Simulation summary

MnRuGe4 (space group I4/mcm, #140) was studied in DFT (r2SCAN), where its states at the Fermi level equals 0.087 per eV per atom.
WCr5 (space group Cmmm, #65) was studied in DFT (r2SCAN), where its states at the Fermi level equals 0.18 per eV per atom.
Within DFT (r2SCAN), Sr6Ga3O (space group Cmc2_1, #36) is found to have a states at the Fermi level of 0.34 per eV per atom.
Within DFT (r2SCAN), MgPt12B4 (space group Im-3, #204) is found to have a states at the Fermi level of 0.42 per eV per atom.
Ta3Nb4Mo2 (space group C2/m, #12) was studied in DFT (r2SCAN), where its states at the Fermi level equals 1.06 per eV per atom.
Within DFT (r2SCAN), HfNbNi2Si4 (space group P4mm) is found to have a states at the Fermi level of 0.32 per eV per atom.
CuAu2InTe4 (space group I-42m, #121) was studied in r2SCAN+rVV10, where its states at the Fermi level equals 0.56 per eV per atom.
Within DFT (r2SCAN), Zr8FeGa2 (space group C2/m, #12) is found to have a states at the Fermi level of 0.79 per eV per atom.